{"compound": "Au1 Bi1 Pd1 Pt1", "space_group": "F-43m", "method": "r2SCAN meta-GGA", "6s-projected electron count per Bi site in the occupied bands": 1.8, "Bi 6s-band center vs. EF (occupied states) [eV]": -11.14, "6p-projected electron count per Bi site in the occupied bands": 3.1, "Bi 6p-band center vs. EF (occupied states) [eV]": -4.43}